Q: What does DFT-HSE06 give for trigonal Co<sub>4</sub>PdNi (11-20) (P3m1) (t<sub>film</sub> = 3.8 Å)?
A: The calculated band gap E<sub>g</sub> is 0.0 eV.

Task: estimate the WC result for a neutral Cd monovacancy (next to 4 Te) in orthorhombic Cd<sub>6</sub>STe<sub>5</sub> (C222) (simulation box of 24 atoms) (remark: doubtful: the moment doesn't fit the electron count, so bands are partly filled on this k-mesh).
Answer: net spin magnetic moment per cell 1.216 μB and largest atomic spin magnetic moment 0.108 μB

Q: What does DFT-HSE06 give for tetragonal ordered Mg<sub>0.25</sub>Hg<sub>0.25</sub>Zn<sub>0.5</sub>Te (I-42m)?
A: The calculated band gap E<sub>g</sub> is 1.8 eV.

Q: What does rVV10 give for trigonal Sc<sub>3</sub>Si<sub>5</sub> (P31m)?
A: The N(E) within ~0.4 eV of E<sub>F</sub> is 0.373 states/eV per atom.

Task: estimate the DFT-r2SCAN result for tetragonal ZrIrSb (P-42m).
Answer: enthalpy of formation -0.8 eV/atom

Task: estimate the DFT (LDA) result for orthorhombic Ti<sub>5</sub>ReMo<sub>2</sub> (Pmm2) (remark: doubtful: it includes the strain energy of another functional's geometry).
Answer: mixing energy relative to Ti<sub>5</sub>Mo<sub>3</sub> and Ti<sub>5</sub>Re<sub>3</sub> in the Pmm2 structure 1.822 meV per atom

Q: What does r²SCAN+rVV10 give for Ag at the Ni position in ilmenite NiTiO<sub>3</sub> (R-3) (1 of 8 replaced) (remark: not the ground state)?
A: The net spin magnetic moment per cell is 15 μB and the largest atomic spin magnetic moment is 1.674 μB.

Task: estimate the HSE03 result for the (11-20) surface of MgCd3S2Se2 (R3m) (10.5 Å film).
Answer: calculated smallest direct gap 2.319 eV

Q: What does DFT-r2SCAN give for Sc4PdCu2Ga (R-3m)?
A: The average volume per atom is 18 A^3/atom.

Task: estimate the DFT-HSE06 result for the (100) surface of SmRhO3 (Pnma) (5.7 Å film) (remark: doubtful: it includes the strain energy of another functional's geometry).
Answer: surface formation energy 1.6 J/m²

Q: What does DFT-PBEsol give for a (100)-cut slab of LaCoNiP<sub>2</sub> (~8 Å thick, outermost La replaced by Gd)?
A: The work function is 4.2 eV.

Q: What does DFT-HSE06 give for tetragonal Pd<sub>8</sub>Cu (110) (I4/mmm) (t<sub>film</sub> = 11.5 Å)?
A: The N(E) within ~0.2 eV of E<sub>F</sub> is 0.806 states/eV per atom.